{"compound": "titanium disilicide (TiSi₂)", "space_group": "No. 63", "system": "Niᵢ migration, axes a < c < b", "method": "r2SCAN meta-GGA", "local magnetic moment on Ni in the transition state [μB]": 0, "relaxation volume ΔV_rel at the transition state [Å^3]": 17.9, "minimum Ni-Si distance at the transition state [Å]": 2.11, "minimum Ni-Ti distance at the transition state [Å]": 2.48}
{"compound": "Cu", "space_group": "Fm-3m", "system": "Ni-N pair (Ni on Cu's site and interstitial N), 108-site supercell, 1.80 Å apart, sharing 4 host neighbours, N beside 5 Cu", "method": "r2SCAN meta-GGA", "local magnetic moment on Ni [μB]": 0.00, "local magnetic moment on N [μB]": 0.00}